cubic TiMnFePt (F-43m); rVV10 (remark: without LO-TO splitting); top optical phonon 241 cm⁻¹
orthorhombic ordered Sn0.5Si2.5C (Pmm2); PET-OMAD-S (machine-learned potential) (remark: without LO-TO splitting); top optical phonon 934 cm⁻¹